{"formula": "Pd₇Cu₅", "case": "(100) film, about 7 Å thick ({10-10} on the underlying hexagonal axes)", "xc": "GGA-PBEsol", "density of states within about 0.2 eV of the Fermi energy [states/eV per atom]": 1.487}
{"formula": "Sc₂Al₃Ge₂(100)", "sg": "#12", "case": "14.4 Å film", "xc": "r²SCAN", "density of states within about 0.2 eV of the Fermi energy [states/eV per atom]": 0.388}